Q: What does MN12-SX give for Ru2Ge3 [P-4c2] (at 6 GPa)?
A: The calculated electronic band gap is 1.24 eV.
As measured, Ru2Ge3 (tetragonal high-temperature phase, P-4c2) at ambient pressure has a band gap of 0.34 eV (high-temperature phase, gap derived from resistivity, resistivity vs temperature).

Q: What does HSE give for TiNiCuAl [F-43m] (-1% (001) biaxial strain)?
A: The calculated electronic band gap is 0.00 eV.

Q: What does AM05 give for Al4NP2As [P-4m2]?
A: The calculated electronic band gap is 0.94 eV.

Q: What does r2SCAN+rVV10 give for LaPdP [I41md]?
A: The calculated electronic band gap is 0.00 eV.

Task: estimate the DFT-LDA result for Sc3NiCu2 [Cmmm] (at a pressure of 2 GPa).
Answer: calculated electronic band gap 0.00 eV

Task: estimate the HSE result for Pb2GeSn [Pmm2] (at a pressure of 1.5 GPa).
Answer: calculated electronic band gap 0.00 eV

Q: What does MN15 give for Hf2Pt2GeSn [R3m]?
A: The calculated electronic band gap is 2.35 eV.

Task: estimate the WC result for Cu2ZnSiS4 [Pc].
Answer: calculated electronic band gap 1.61 eV
As measured, Cu2ZnSiS4 (orthorhombic wurtz-stannite, Pmn21) has an optical gap of 3.25 eV (optical band edge).